Simulation summary

h-HfRuP; DFT (LDA); spin-fluctuation repulsion parameter μₛ 0.14